Calculated properties

[r2SCAN meta-GGA] Pd2AlSi (P2_1): ΔHf = -0.66 eV per atom
[r2SCAN meta-GGA] Ca4Re25 (I-43m): ΔHf = 0.14 eV per atom
[r2SCAN+rVV10] SrSn2Bi (R-3m): ΔHf = -0.47 eV per atom
[r2SCAN meta-GGA] Nb4SiS4 (I4/mcm): ΔHf = -1.07 eV per atom
[r2SCAN+U] gamma′-vanadium pentoxide: ΔHf = -2.28 eV per atom; vs observed: V2O5 (Pmmn): formation enthalpy = -373 kcal/mol, or -2.31 eV/atom (298 K)
[r2SCAN meta-GGA] IrPt (R-3m): ΔHf = 0.01 eV per atom
[r2SCAN+rVV10] BaLa2PdPt2 (Pnma): ΔHf = -0.97 eV per atom
[r2SCAN+rVV10] Ir2SiS3 (Pc): ΔHf = -0.63 eV per atom
[r2SCAN meta-GGA] BaLaY2Pt4 (Pmmn): ΔHf = -1.18 eV per atom
[r2SCAN+rVV10] IrOsSbTeS2 (Pca2_1), spin polarization neglected: ΔHf = -0.38 eV per atom
[r2SCAN meta-GGA] Ti2Ta2Re2AgIn (Pmma): ΔHf = -0.29 eV per atom
[r2SCAN meta-GGA] Ho2Ge2O7 (holmium pyrogermanate) (Fd-3m): ΔHf = -2.89 eV per atom
[r2SCAN+rVV10] AgAlSeS (P1): ΔHf = -0.80 eV per atom
[r2SCAN meta-GGA] Ni2Pt3 (P-1): ΔHf = -0.07 eV per atom
[HSE06 hybrid DFT] Ti2SnO6 (C2/m): ΔHf = -2.65 eV per atom
[r2SCAN meta-GGA] Ru5GaAl7 (I4mm): ΔHf = -0.71 eV per atom
[r2SCAN meta-GGA] La2Sn3N6 (C2/m): ΔHf = -0.40 eV per atom
[r2SCAN meta-GGA] La2BiInO7 (P4_122): ΔHf = -2.51 eV per atom
[r2SCAN meta-GGA] Co2ZnB2 (Cmmm): ΔHf = -0.15 eV per atom
[r2SCAN meta-GGA] TaWTcC2N (Amm2): ΔHf = -0.44 eV per atom
[r2SCAN+rVV10] SrY2Ga2O7 (I4/mmm): ΔHf = -3.04 eV per atom
[DFT (PBEsol)] Ca3Y2Hf7In2Te5 (I4/mmm): ΔHf = -0.87 eV per atom
[r2SCAN meta-GGA] KCu6AlAs2 (R-3m): ΔHf = -0.22 eV per atom
[r2SCAN+rVV10] Cs2HgSnS4 (C2/c): ΔHf = -0.94 eV per atom